First-principles data

Within PET-OMat-S (machine-learned potential), monoclinic Ni3AgSn2Bi intermetallic (Cm) is found to have a frequency of the lowest Γ-point optical mode (negative values denote imaginary frequencies) of 61.46 1/cm.
Within GGA-PBEsol, trigonal Mg2Ti4CN (P-3m1) is found to have a frequency of the lowest Γ-point optical mode (negative values denote imaginary frequencies) of 54.48 1/cm.